Formula	Functional	Remark	Effective work function [eV]
Rh₃Ir–a-ZrO₂ interface	DFT-r2SCAN	a learned potential made the glass; this method failed a lab check: effective work function on HfO₂	4.799